DFT results

At the TASK level, rock-salt SrS (Fm-3m) shows a conduction-band effective mass of 0.42 m_0.

As measured, GaP (F-43m) has an electron mass of 0.25 m_e (n-type, cyclotron mass, B along [100], pulsed-field cyclotron resonance). According to r2SCAN, cubic gallium phosphide ((001) in-plane biaxial strain of -0.5%) has a conduction-band effective mass of 0.31 m_0.